{"formula": "a-InGaZnO4 model prepared by cooling at 270 K/ps", "case": "O atom (bonded to 1 In, 1 Ga and 2 Zn; 2.78 Å from the defect) at an O vacancy (charge 0; the missing O was bonded to 1 In and 2 Ga; nearest metals Ga at 1.7 Å, In at 2.0 Å, Ga at 2.1 Å, Ga at 3.0 Å and Zn at 3.3 Å)", "xc": "DFT (r2SCAN)", "remark": "not checked against measurements; a learned potential made the glass; with the core hole its sign may differ", "initial-state ΔBE(O 1s) vs. the O mean in the defect-free film [eV]": 0.24, "initial-state O 1s core-level shift (CLS) from the same atom's binding energy in the pristine structure [eV]": -0.28}